Computed values

r2SCAN run on N on the O sublattice at the (-111) twin boundary of monoclinic HfO2, most stable site, charge -1, one solute atom per 1.32 nm² (remark: no finite-size charge correction; the two grains differ in potential) finished: shortest N-Hf distance from the solute = 2.08 Å, shortest N-O distance from the solute = 2.53 Å, Bader charge of the N solute = -1.76 e, Voronoi volume of the N solute = 11.9 Å³